Simulation summary

crystal  symmetry  functional  remark  magnetic moment [μB/atom]
Cs5LuNi4O10  I-4  r²SCAN  -  0.00
MgHfZn2  R3m  r²SCAN  the magnetic order is undecided  0.15